Within hybrid DFT (HSE06), hexagonal IrLi (P-6m2) is found to have a density of states within about 0.2 eV of the Fermi level of 0.440 states/eV per atom.
Within HISS, cubic CuInPd₂ (Fm-3m) (on the lattice of HfPd2In) is found to have a density of states within about 0.2 eV of the Fermi level of 0.327 states/eV per atom and a mean Fermi velocity of 10.32 10⁵ m/s.
Within MS0, rhombohedral CNi₃ is found to have a density of states within about 0.2 eV of the Fermi level of 0.623 states/eV per atom.
orthorhombic AuCa₂ (Cmce) (+1% uniaxial strain along [100]) was studied in BLYP, where its density of states within about 0.2 eV of the Fermi level equals 0.834 states/eV per atom.
Within hybrid DFT (HSE06), tetragonal Ca₂Hf₂La₄NO (I4/mmm) is found to have a density of states within about 0.2 eV of the Fermi level of 0.876 states/eV per atom.
Within vdW-DF-C09, TaCu2 (I4/mmm) is found to have a density of states within about 0.2 eV of the Fermi level of 0.779 states/eV per atom and a mean Fermi velocity of 5.520 10⁵ m/s.
orthorhombic N₃NbTiZr (Imm2) was studied in TM, where its density of states within about 0.2 eV of the Fermi level equals 0.395 states/eV per atom.
Within r2SCAN+SOC, AuAg4 (I4/m) (at 5 GPa) is found to have a density of states within about 0.2 eV of the Fermi level of 0.246 states/eV per atom.
Within DFT-PBEsol, Y2AsO2 (I4/mmm) is found to have a density of states within about 0.2 eV of the Fermi level of 0.155 states/eV per atom, a shear modulus (Hill average) of 32.19 GPa, a Young's modulus (Hill average) of 85.45 GPa, an elastic constant C11 of 157.3 GPa, an elastic constant C12 of 73.42 GPa and an elastic constant C13 of 36.65 GPa.
LaYAg2 (P4/mmm) was studied in DFT-PBEsol, where its density of states within about 0.2 eV of the Fermi level equals 0.906 states/eV per atom, its mean Fermi velocity equals 3.891 10⁵ m/s, its Drude plasma energy (mean over directions) equals 4.607 eV, its Drude plasma energy (in the basal plane) equals 4.920 eV, its Drude plasma energy (along c) equals 3.904 eV and its resistivity times mean free path, ρλ (mean over directions) equals 12.25 10⁻¹⁶ Ω m².
cubic CrIr₃ (Pm-3m) (+0.75% biaxial strain in the (110) plane) was studied in DFT (LDA), where its density of states within about 0.2 eV of the Fermi level equals 0.750 states/eV per atom, its mean Fermi velocity equals 5.385 10⁵ m/s, its spin polarisation near the Fermi level equals 36.78 %, its largest spin moment on one atom equals 1.402 μB, its energy relative to the unstrained cell equals 3.676 meV/atom and its mean in-plane stress, positive in tension equals 5.982 GPa.
Within DFT-PBEsol, ZnIr2Sn2 (P-3m1) is found to have a density of states within about 0.2 eV of the Fermi level of 0.419 states/eV per atom, a shear modulus (Hill average) of 55.86 GPa, a Young's modulus (Hill average) of 150.0 GPa, an elastic constant C11 of 217.6 GPa, an elastic constant C12 of 129.0 GPa and an elastic constant C13 of 116.4 GPa.
Within hybrid DFT (HSE06), tetragonal CdNi₆Ta (P4/mmm) (on the lattice of TaNi6In) is found to have a density of states within about 0.2 eV of the Fermi level of 0.478 states/eV per atom.
tetragonal CaCd₂Mg₂ (I4/mmm) was studied in TM, where its density of states within about 0.2 eV of the Fermi level equals 0.556 states/eV per atom.
FePtNi2 (P4/mmm) was studied in r2SCAN+SOC, where its density of states within about 0.2 eV of the Fermi level equals 0.579 states/eV per atom, its largest spin moment on one atom equals 3.313 μB and its largest orbital moment on one atom, in size equals 0.074 μB.
Within r2SCAN+rVV10, rhombohedral AgInSe₂ (R-3m) (+1.5% uniaxial strain along [1-100], other dimensions held) is found to have a density of states within about 0.2 eV of the Fermi level of 0.219 states/eV per atom, a mean Fermi velocity of 3.544 10⁵ m/s, an energy relative to the unstrained cell of 1.726 meV/atom and a uniaxial stress, positive in tension of 1.649 GPa.
Ag3PdNi (P2/m) was studied in DFT (LDA), where its density of states within about 0.2 eV of the Fermi level equals 0.582 states/eV per atom and its largest spin moment on one atom equals 0.002 μB.
rhombohedral Al₃MoSc₂ (R-3m) was studied in AM05, where its density of states within about 0.2 eV of the Fermi level equals 0.779 states/eV per atom.
Within hybrid DFT (HSE06), hexagonal Ga₃Ir₂Ti₃ (P-62m) is found to have a density of states within about 0.2 eV of the Fermi level of 0.175 states/eV per atom.
tetragonal Ga₄Pt₃Y (P4/mmm) was studied in r2SCAN-L, where its density of states within about 0.2 eV of the Fermi level equals 0.465 states/eV per atom.
Within vdW-DF-cx, MgLaZn (P-62m) is found to have a density of states within about 0.2 eV of the Fermi level of 0.896 states/eV per atom.
Within hybrid DFT (HSE06), trigonal N₄Sc₂Ti₃ (P-3m1) (on the lattice of Sc2Hf3N4) (remark: doubtful) is found to have a density of states within about 0.2 eV of the Fermi level of 0.333 states/eV per atom.
Within vdW-DF-cx, Ge2TeSe6 (C2/m) is found to have a density of states within about 0.2 eV of the Fermi level of 0.182 states/eV per atom.
orthorhombic CuO₃Sr₂ (Immm) (-1% biaxial strain in the (010) plane) was studied in hybrid DFT (HSE06), where its density of states within about 0.2 eV of the Fermi level equals 0.086 states/eV per atom, its energy relative to the unstrained cell equals 1.779 meV/atom and its mean in-plane stress, positive in tension equals -2.045 GPa.
monoclinic As₂OZr₂ (C2/m) was studied in AM05, where its density of states within about 0.2 eV of the Fermi level equals 0.195 states/eV per atom.
Within LDA (VWN), cubic AlIrRhZn (F-43m) (-1.6% biaxial strain in the (110) plane) is found to have a density of states within about 0.2 eV of the Fermi level of 0.249 states/eV per atom and a mean Fermi velocity of 9.087 10⁵ m/s.
Within DFT-PBEsol, tetragonal Ag₂CdSc (P4mm) is found to have a density of states within about 0.2 eV of the Fermi level of 0.660 states/eV per atom, a mean Fermi velocity of 4.074 10⁵ m/s, a shear modulus (Hill average) of 27.84 GPa, a Young's modulus (Hill average) of 75.86 GPa, an elastic constant C11 of 102.1 GPa and an elastic constant C12 of 92.37 GPa.
Within r2SCAN+SOC, tetragonal F₅HgRb₂ (P4/mmm) is found to have a density of states within about 0.2 eV of the Fermi level of 0.693 states/eV per atom.
Within DFT (LDA), rock-salt InP (-2.25% uniaxial strain along [111]) is found to have a density of states within about 0.2 eV of the Fermi level of 0.541 states/eV per atom, a mean Fermi velocity of 7.514 10⁵ m/s, an energy relative to the unstrained cell of 3.080 meV/atom and a uniaxial stress, positive in tension of -2.154 GPa.
Cr3Si-type AlMo₃ was studied in DFT (LDA), where its density of states within about 0.2 eV of the Fermi level equals 0.440 states/eV per atom.
tetragonal Al₇MgY₂ (P-4m2) was studied in WC (remark: doubtful), where its density of states within about 0.2 eV of the Fermi level equals 0.424 states/eV per atom.
tetragonal CaNi₂Y (P4/mmm) was studied in DFT-PBEsol, where its density of states within about 0.2 eV of the Fermi level equals 0.558 states/eV per atom, its mean Fermi velocity equals 4.823 10⁵ m/s, its shear modulus (Hill average) equals 31.99 GPa, its Young's modulus (Hill average) equals 82.22 GPa, its elastic constant C11 equals 106.4 GPa and its elastic constant C12 equals 44.72 GPa.